DFT results

| crystal | symmetry | case | theory | remark | change in rigid work of separation per Cu atom relative to the pure crystal [eV] | maximum traction under rigid separation (estimated at the r2SCAN peak-traction opening) [GPa] | relative shift of the maximum traction from the pure-crystal value, estimated at the opening of maximum traction in r2SCAN [%] |
|---|---|---|---|---|---|---|---|
| CoSi$_2$ | Fm$\bar{3}$m, no. 225 | decohesion at a (111) layer of copper atoms substituting for cobalt, fluorite-type structure, 2.05 Cu per nm² or 1 per 4 primitive cells of the plane, neutral cell, cut between atomic planes 1.53 Å apart, with Si outermost on both sides | PBEsol on rescaled r²SCAN geometries | not checked against measurements | -0.44 | 28.5 | -2.1 |